| Compound | Symmetry | Functional | Shortest Ir–Al bond length [angstrom] | Shortest Ir–Zn bond length [angstrom] |
|---|---|---|---|---|
| Ir$_4$ZnAl$_3$ intermetallic | Pmmm | r2SCAN | 2.55 | 2.59 |